Simulation summary

| Compound | Symmetry | Case | Method | Remark | Result |
|---|---|---|---|---|---|
| corundum (Al2O3) | - | F substituting for O next to Hf substituting for Al, charge -2, atom: Hf with 5 O at 2.08 to 2.46 Å, 1 F at 2.18 Å and 1 Al at 2.60 Å, part of the defect | HSE06 ΔSCF on r2SCAN geometries | such values missed their lab check, which had only other elements; the frozen core may make Hf's shifts 10 to 20% too large | Hf 4f core-level shift with respect to Hf_Al in the +1 charge state -4.24 eV |
| alpha-SnO | P4/nmm | interstitial Mo | DD-RSH-CAM | an unsure finite-size correction; a lower state may be missing; less sure for a partly filled d or f shell; the host's gap may be too wide; this method missed its lab check | ε(0/+1) − Ev 0.49 eV |
| amorphous In-Ga oxide (In:Ga = 1:2) | - | O atom (of a hydroxyl; neighbours Ga at 1.95 Å (which has 5 O), Ga at 2.06 Å (5 O), In at 2.39 Å (6 O); H at 0.973 Å; 0.97 Å from the defect) at interstitial H (charge +1; as a hydroxyl; nearest metals Ga at 2.3 Å, Ga at 2.4 Å, In at 2.8 Å, Ga at 3.0 Å and Ga at 3.0 Å) | LAK on r2SCAN geometries | such values missed their lab check; a learned potential made the glass | C_Q (e²qQ/h) of ¹⁷O 6.49 MHz; electric field gradient asymmetry parameter 0.89 |
| AlN | - | S substituting for N next to Zr substituting for Al, charge +1, spin 1/2, about Cs symmetry, nucleus: Al with 3 N at 1.85 to 1.86 Å and 1 S at 2.20 Å, 3.83 Å from the atom with the most spin | hybrid DFT (HSE06) | the isotropic part lacks core polarization | smallest-magnitude principal value of the ²⁷Al hyperfine tensor 28.4 MHz; ²⁷Al principal hyperfine constant Aii (middle in magnitude) 28.7 MHz; largest-magnitude principal component of A(²⁷Al) 37.0 MHz |
| (Zn, Zr) co-doped layered hexagonal GaN with 8.33% Zn and 8.33% Zr on the cation sites, layers held flat | - | clamped to the wurtzite phase's (0001) plane at -2% biaxial strain, one quasi-random Ga40Zn4Zr4N48 cell | r2SCAN+rVV10 | - | effective coordination number of Ga 3.1; mean bond length around Ga 1.828 Å; effective coordination number of Zn 3.0; mean bond length around Zn 1.879 Å; effective coordination number of Zr 3.8; mean bond length around Zr 2.010 Å |
| MgO | - | vanadium substituting for Mg, charge +1, spin 1, about D4h symmetry | r2SCAN on HSE06 geometries | - | combined contribution of all magnesium atoms to the net spin magnetisation 0.01 electrons; combined contribution of all oxygen atoms to the net spin magnetisation 0.15 electrons; combined contribution of all vanadium atoms to the net spin magnetisation 1.83 electrons |
| amorphous Ga-Zn oxide (Ga:Zn = 1:1) | - | Ga atom (neighbours O at 1.81, 1.87 and 1.87 Å; H at 1.59 Å; nearest metal Zn at 2.93 Å; 1.59 Å from the defect) at an O vacancy holding one H (charge -1; as H on metal; the missing O was bonded to 2 Ga and 1 Zn; nearest metals Ga at 1.8 Å, Ga at 1.8 Å, Zn at 2.4 Å, Zn at 3.0 Å and Zn at 3.3 Å) | LAK on r2SCAN geometries | such values missed their lab check; a learned potential made the glass; metals trap two of the electrons | C_Q(⁷¹Ga) -16.1 MHz; electric field gradient asymmetry parameter 0.34 |
| reaction TiCpCl3* + Si* → TiCpCl2* + SiCl* on Si-terminated TiSi(210) (axes b < c < a) | - | - | harmonic transition-state theory on optB88-vdW//rev-vdW-DF2 | the same calculation in rev-vdW-DF2 missed its lab check on barriers; the saddle is only one stage's, and another may be higher; DFT didn't follow the whole path | log10 of the forward rate constant in site⁻¹ s⁻¹ at 200 °C and unit coverages 5.6; log10 of the forward rate constant in site⁻¹ s⁻¹ at 300 °C and unit coverages 6.7; log10 of the forward rate constant in site⁻¹ s⁻¹ at 400 °C and unit coverages 7.6; 300 °C reverse rate constant per site at unit coverages, log10(k/s⁻¹) 5.1 |
| amorphous InGaZnO4 (a-InGaZnO4) | - | O atom (neighbours In at 2.05 Å (which has 5 O), In at 2.10 Å (5 O), In at 2.15 Å (5 O)), defect-free, quenched sample 4, 1 eV broadening, energy scale calibrated to ZnO's measured peak | LAK with a full core hole on r2SCAN geometries | such values missed their lab check; a learned potential made the glass | position of the 5th of 5 absorption peaks at the O K edge 543.7 eV |
| cubic Y2O3 | Ia-3 | F substituting for O next to Zr substituting for Y, charge +1, spin 1/2, on the Y site with 6 O at a mean 2.28 Å, about C1 symmetry | hybrid DFT (HSE06) | - | combined contribution of all fluorine atoms to the net spin magnetisation 0.02 electrons; combined contribution of all oxygen atoms to the net spin magnetisation 0.32 electrons; combined contribution of all yttrium atoms to the net spin magnetisation 0.19 electrons; combined contribution of all zirconium atoms to the net spin magnetisation 0.47 electrons |
| hexagonal Al3Ir | P6_3/mmc | freestanding 1.93-nm-thick (0001)-oriented thin film, 15 atomic layers, both faces Al-terminated and cut 1.32 Å above the next Al/Ir layer | RPBE on rescaled r2SCAN geometries | - | g(EF), electronic density of states per atom at the Fermi level 0.287 states/(eV atom) |
| amorphous In-Ga oxide (In:Ga = 2:1) | - | Ga atom (bonded to 4 O; 3.67 Å from the defect) at an O vacancy (charge 0; the missing O was bonded to 4 In; nearest metals In at 1.8 Å, In at 2.1 Å, In at 2.3 Å, In at 2.7 Å and Ga at 3.7 Å) | DFT (r2SCAN) | such values missed their lab check; a learned potential made the glass | C_Q(⁷¹Ga) 20.8 MHz; electric field gradient asymmetry parameter 0.45 |
| HCOOH* decomposition to CHOH* + O* over Ir(111) in the presence of coadsorbed ethylcyclopentadienyl (EtCp) at 1.2 nm⁻² | - | 1.61 nm² cell | optB88-vdW//rev-vdW-DF2 | not checked against measurements | reaction energy with each species adsorbed separately 0.21 eV |
| Al(CH3)3 adsorbate on NiAl(100), Al-terminated | - | - | r2SCAN+rVV10//rev-vdW-DF2 | the same calculation in rev-vdW-DF2 missed its lab check on binding energies; some starts fell apart, so it may be short-lived | adsorption Gibbs free energy ΔG_ads(T, p) at T = 200 °C and p = 10 Pa, harmonic approximation -0.29 eV; adsorption Gibbs free energy ΔG_ads(T, p) at T = 300 °C and p = 10 Pa, harmonic approximation 0.00 eV; adsorption Gibbs free energy ΔG_ads(T, p) at T = 400 °C and p = 10 Pa, harmonic approximation 0.28 eV |
| second intermediate in the aqueous cleavage of the Si-P bond of SiF3-PH2 (a cluster model of phosphorus-doped silicon) by F⁻ | - | 3 further explicit waters, etchant at 1 mol/L, associative path; at this point: adduct | ωB97M-V/SMD//B3LYP-D4 | - | Wiberg bond order between the central Si and the leaving P 0.76; IAO-derived charge of the silicon center 1.77 e; IAO-derived partial atomic charge on the P being displaced -0.32 e; Wiberg bond index of the newly formed Si–O bond 0.35 |
| reaction Si3H8* → SiH3SiH2SiH2* + H* on Si-terminated IrSi(011) (axes b < a < c) precovered with 7.6 Si per nm² | - | 1.57 nm² cell | rev-vdW-DF2 | this method missed its lab check on clean surfaces' barriers | activation energy (Ea) relative to the adsorbed reactant state 0.45 eV; activation energy of the reverse reaction from the separately adsorbed products 1.44 eV; transition-state energy referenced to the vapor-phase reactant -0.15 eV |
| grain boundary diffusion of Ta along the Σ5 (310)[001] symmetric tilt grain boundary in fcc Rh | - | - | DFT (r2SCAN) | this method missed its lab check | Ta_Rh–V_Rh pair migration barrier along [001] 1.13 eV; Ta_Rh–V_Rh pair migration barrier along [1-30] 1.30 eV; Ta interstitial(cy) migration barrier along [001] 0.62 eV; Ta interstitial(cy) migration barrier along [1-30] 0.76 eV |
| dissociation of adsorbed HI into H* and I* on Mo(321) at an I precoverage of 6.3 nm⁻² | - | 1.11 nm² cell | rev-vdW-DF2 | this method missed its lab check on clean surfaces' barriers; the clean surface's value is doubtful | ΔETS relative to the clean surface (gas-phase reference for both) 0.43 eV |
| Ge segregant at the O-terminated Ir(111)/SiO2(0001) coincidence interface (SiO2 as α-quartz) | - | one solute atom per 0.83 nm², matched at 13:4 surface cells, rotated by 13.9°, SiO2 strained by -0.4% and -0.4% | DFT (PBEsol) | the same calculation in r2SCAN missed its lab check; an idealized interface, with no sites tried inside the SiO2; the partner has distorted; may depend strongly on the coverage; the fracture surfaces are metastable; the bare oxygen-rich face may have a lower form | ΔW_sep per solute atom (Rice-Wang), solute on the Ir fracture surface, negative for embrittlement -0.05 eV |
| GaN | - | As substituting for N next to the N vacancy, net spin 0 μB at charge +1 and 1 μB at charge 0, in a metastable form at charge +1 | hybrid DFT (HSE06) | such energies were too low in their lab check | vertical absorption energy for exciting an electron from the defect at charge 0 to the conduction band 1.35 eV; vertical luminescence energy for valence-band hole capture, initial defect charge 0 1.86 eV |
| H interstitial at Si3N4/polar Al0.25Ga0.75N interfaces | - | 0.1 Å into the amorphous Si3N4 from interface 2, the N face, (000-1), of Al0.25Ga0.75N against Si3N4, bonded to 1 N at charge +1, bonded to 1 Si at charge -1, Fermi level at the VBM of Al0.25Ga0.75N, against H2 molecules | HISS | one site in one model; includes a wider rearrangement of the stack; its depth differs with its charge; not checked against measurements | ΔHf (q = -1) 3.79 eV |
| interstitial Hf in amorphous Ni60Nb40 | - | relaxed from the largest voids, mean over sites | PBEsol on r2SCAN geometries | not checked against measurements; a learned potential made the glass | dissolution energy relative to bulk Hf 0.64 eV; saddle-point energy of the lowest-barrier hop relative to bulk Hf 2.59 eV |
| a-InGaZnO (In:Ga:Zn = 10:1:1) | - | 105 O atoms, defect-free, quenched sample 5 | LAK on r2SCAN geometries | such values missed their lab check; a learned potential made the glass | mean absolute C_Q(¹⁷O) (all sites) 3.09 MHz; mean oxygen-17 quadrupolar coupling magnitude C_Q for the 40 atoms with 3 metal nearest neighbours 4.14 MHz; mean oxygen-17 quadrupolar coupling magnitude C_Q for the 64 atoms with 4 metal nearest neighbours 2.44 MHz |
| V_O defect in amorphous In-Sn oxide, In/Sn = 9/1 | - | mean over sites, Fermi level at the conduction band minimum, against ½O2 | HSE06 (relaxed in HSE06) | a learned potential made the glass; not checked against measurements; some of its traps are shallow in r2SCAN, and may ionise in a larger cell; at some sites another trap is over 1 eV lower | charged-state formation energy (q = 0) 3.58 eV |
| interstitial O near the interface of amorphous HfO2 on amorphous In2O3 | - | 5.0 Å into the amorphous In2O3 from interface 2, bonded to 2 In + 1 O at charge +2, bonded to 3 In at charge -2 | HISS | one site in one model; the glass itself may hold the carrier; includes a wider rearrangement of the stack; the defect moves or rebonds away from this site; not converged with the cell's size; the same calculation in HSE06 missed its lab check | Fermi level above the amorphous In2O3 VBM at which charge states 0 and -2 have equal formation energy 2.52 eV |
| gas-phase ligand exchange Ru(acac)2(CO)2 + SiH2I2 → Ru(acac)I(CO)2 + SiH2IOC(CH3)(CHC(CH3)(O)) | - | acac: acetylacetonate | ωB97M-V//ωB97X-D3(BJ) (ωB97X-V for some structures) | - | Eckart tunneling coefficient of the highest-lying transition state at 100 °C 1; Eckart tunneling coefficient of the highest-lying transition state at 200 °C 1; Eckart tunneling coefficient of the highest-lying transition state at 300 °C 1; Eckart tunneling coefficient of the highest-lying transition state at 400 °C 1 |
| gaseous BiCl2 | - | name: bismuth dichloride | binary-encounter-Bethe (BEB) theory on Hartree-Fock orbitals with an ωB97M-V threshold | this method missed its lab check | peak electron-impact total ionization cross section (TICS) 10.9 Å² |
| (101)-oriented α-cristobalite SiO2 with a single-silanol surface concentration of 4.9 × 10¹⁴ cm⁻² | - | C atom (in C6H18ClInSbSi2; bonded to 3 H and Si; one of 6 alike) of the adsorbed product of the step O-InCl2* + Sb(SiMe3)3 → O-InCl(Sb(SiMe3)2)* + SiMe3Cl (earlier: InCl3 monomer binds at O-H and loses Cl as HCl), coverage 0.61 per nm² | PBEsol ΔSCF on r2SCAN+rVV10 geometries | not checked against measurements; the product may have lower forms; less sure, as electrons probably drifted into a level that the hole pulls down | core-level C 1s binding-energy shift (relative to C bonded to 3 H and Si in gaseous Sb(SiMe3)3) 0.24 eV |
| initially bare Al(111), then modified (added F: 14.5 per nm²) | - | recoil ejection of F from the surface, kick along the outward normal to the F atom, which has 1 F-Al bond to the surface and is outermost, 0.83 nm² cell at 0 K, one trajectory after a recoil of 8.851 eV | r2SCAN molecular dynamics | - | height of the F atom above its initial position at 5.89 fs 0.54 Å; height of the F atom above its initial position at 12.73 fs 1.07 Å; height of the F atom above its initial position at 19.51 fs 1.50 Å; height of the F atom above its initial position at 29.21 fs 2.03 Å; height of the F atom above its initial position at 40.44 fs 2.55 Å; height of the F atom above its initial position at 52.71 fs 3.06 Å |
| near-interfacial V_O defect with one F atom added, a-SiO2 on a-InGaZnO4 | - | 6.4 Å into the amorphous InGaZnO4 from interface 1 | DFT (r2SCAN) | one site in one model; a nearby site is lower; a lower state of another sort isn't counted; a lower structure may be missing; not checked against measurements | F binding energy relative to interstitial F 5.1 Å into a-InGaZnO4, positive if bound, EF at the VBM of a-InGaZnO4 2.08 eV |
| bare RuO2(110) surface | - | ordered monolayer of the phosphonic acid C12H27O3P (R-PO(OH)2 → RPO3H* + H*, R = dodecyl, H* on a surface anion), 5.1 molecules per nm², 2 per cell | rev-vdW-DF2 | this kind of calculation missed its lab check; r2SCAN+rVV10's magnetism here may be an artefact; not every molecule is bonded to the surface; protons moved, so the layer isn't quite the equation's product; without spin, though the layer may be magnetic | coating thickness t (highest atom of the surface before coating to highest atom of the monolayer, H ignored) 16.6 Å |
| a free-standing (001) film of 3 cation layers cut from α-PbO2-type (Pbcn) SnO2 | - | indexed on a 4.7 × 5.7 × 5.2 Å cell, bare | r2SCAN+rVV10 | not checked against measurements; the k-mesh can miss a band edge | Eea relative to the bulk conduction-band edge (mean of both sides) 6.31 eV |